amorphous SiO2 with 4.1 OH per nm², methoxo(methyl)bis(methylcyclopentadienyl)hafnium adsorbed on a full inhibitor layer of trimethoxy(propyl)silane (bound by Si(nPr)(OMe)3 + H* → SiC5H13O2* + CH4O; 2.8 per nm²), less one molecule per cell,, 1.45 nm² cell, gas at 10 Pa by transition-state theory on r2SCAN+rVV10 (remark: not checked against measurements; one patch of a glass that a learned potential made; the slab has a lower form; with estimated vibrations) -> common logarithm of the fraction of sites occupied by the intact molecule at equilibrium at 250 °C, disregarding reactions -7.3